Computed values

| compound | space group | functional | result |
|---|---|---|---|
| Mg3RhAg | Cmcm | r²SCAN | unscreened plasma energy of free electrons 5.76 eV; least unscreened plasma energy over polarisations 4.68 eV; lowest plasmon 10.98 eV; plasmonic quality −ε1/ε2 at 633 nm 0.67; sunlight absorbed by an opaque piece 31 %; daylight through a 10 nm film 37 % |
| cubic copper selenide (Cu4Se3) | Fd-3m | r²SCAN | unscreened plasma energy of free electrons 2.05 eV; lowest plasmon 1.80 eV; width of clear window above plasmon 0.22 eV; sunlight absorbed by an opaque piece 51 %; daylight through a 10 nm film 74 %; mean interband ε2 from 800 to 2500 nm 32 |
| hexagonal NiCu15 intermetallic | P-6m2 | r²SCAN | unscreened plasma energy of free electrons 6.57 eV; least unscreened plasma energy over polarisations 6.05 eV; plasmonic quality −ε1/ε2 at 633 nm 0.87; sunlight absorbed by an opaque piece 24 %; daylight through a 10 nm film 30 %; width of hyperbolic range 0.00 eV |
| hexagonal Ba3Zn3Bi intermetallic | P6_3/m | r²SCAN | unscreened plasma energy of free electrons 2.21 eV; least unscreened plasma energy over polarisations 0.64 eV; lowest plasmon 9.43 eV; sunlight absorbed by an opaque piece 50 %; daylight through a 10 nm film 34 %; width of hyperbolic range 0.41 eV |
| orthorhombic MgZrPt intermetallic | Pnma | r²SCAN | unscreened plasma energy of free electrons 3.15 eV; least unscreened plasma energy over polarisations 3.04 eV; lowest plasmon 14.01 eV; plasmonic quality −ε1/ε2 at 633 nm 0.25; sunlight absorbed by an opaque piece 40 %; daylight through a 10 nm film 26 % |
| tetragonal LaCu4 intermetallic | I-4m2 | r²SCAN | unscreened plasma energy of free electrons 1.83 eV; lowest plasmon 11.56 eV; plasmonic quality −ε1/ε2 at 633 nm 0.71; sunlight absorbed by an opaque piece 35 %; daylight through a 10 nm film 34 %; width of hyperbolic range 0.00 eV |
| orthorhombic TaNb2 intermetallic | Cmmm | r²SCAN | unscreened plasma energy of free electrons 7.88 eV; least unscreened plasma energy over polarisations 7.43 eV; lowest plasmon 11.15 eV; plasmonic quality −ε1/ε2 at 633 nm 0.20; sunlight absorbed by an opaque piece 31 %; daylight through a 10 nm film 29 % |
| tetragonal hafnium copper germanide (HfCuGe) | I4/mmm | r²SCAN | unscreened plasma energy of free electrons 4.36 eV; least unscreened plasma energy over polarisations 3.87 eV; lowest plasmon 18.09 eV; sunlight absorbed by an opaque piece 49 %; daylight through a 10 nm film 24 %; width of hyperbolic range 0.00 eV |
| tetragonal samarium ruthenium germanide (SmRuGe) | P4/nmm | r²SCAN | unscreened plasma energy of free electrons 3.18 eV; sunlight absorbed by an opaque piece 50 %; daylight through a 10 nm film 27 %; mean interband ε2 from 800 to 2500 nm 24 |
| tetragonal Hf2Ni2Ag intermetallic | P4/mbm | r²SCAN | unscreened plasma energy of free electrons 3.90 eV; least unscreened plasma energy over polarisations 3.37 eV; lowest plasmon 14.20 eV; sunlight absorbed by an opaque piece 43 %; daylight through a 10 nm film 26 %; width of hyperbolic range 0.00 eV |
| Sr8AsP5 | I-4 | r2SCAN+rVV10 | unscreened plasma energy of free electrons 1.65 eV; lowest plasmon 1.38 eV; width of clear window above plasmon 0.00 eV; sunlight absorbed by an opaque piece 72 %; daylight through a 10 nm film 88 %; width of hyperbolic range 0.00 eV |
| orthorhombic La3Ni2Cu2Ge2Si2 | Immm | r²SCAN | unscreened plasma energy of free electrons 3.28 eV; least unscreened plasma energy over polarisations 2.96 eV; lowest plasmon 14.36 eV; sunlight absorbed by an opaque piece 48 %; daylight through a 10 nm film 34 %; width of hyperbolic range 0.00 eV |